crystal	space group	theory	heat of formation [eV atom⁻¹]
Cs2TiO3	Cmcm, #63	HSEsol	-2.52